MVS run on Zr3Se3S2Te [#1] finished: calculated band gap = 0.80 eV